* BaCuInF7 [C2/c]: r2SCAN meta-GGA (remark: with a line 97% as strong at 371 cm⁻¹) position of the strongest IR band 516 cm^-1
* La2MgMnO6 [P21/c]: r²SCAN+U (remark: with a line 91% as strong at 580 cm⁻¹) position of the strongest IR band 379 cm^-1
* Ba2GdCu3O6 [P4/mmm]: r²SCAN+U (remark: with a line 98% as strong at 572 cm⁻¹) position of the strongest IR band 334 cm^-1